| compound | symmetry | functional | electronic density of states at the Fermi level N(E_F) [per eV per atom] |
|---|---|---|---|
| GaPd₄Pt₃ | C2/m, No. 12 | r2SCAN meta-GGA | 1.14 |
| V3S5 | P-1 | r2SCAN meta-GGA | 0.35 |